Simulation summary

At the transition-state theory on optB88-vdW//r2SCAN+rVV10 (no better than guessing on published processes) level, the initial uptake of dichlorobis(cyclopentadienyl)hafnium with no inhibitor on bare Mo(110) versus amorphous SiO2 with 4.1 OH per nm² (precursor at 10 Pa) (remark: r2SCAN+rVV10 missed its lab check on sticking probabilities; first steps on ideal surfaces, not a film's selectivity; one patch of a glass that a learned potential made; the limits are for a further step that takes 1 s or no time; the reference surface relaxed to a lower form; the slab has a lower form; this approach missed its lab check on selectivity; uptake on Mo(110) may be too high; uptake on SiO2 may be too low) shows a lower bound on log10(r_uptake on Mo(110) / r_uptake on SiO2) at 150 °C of 0.0 and an upper limit of log10(R_Mo(110)/R_SiO2) for uptake at 150 °C of 1.1.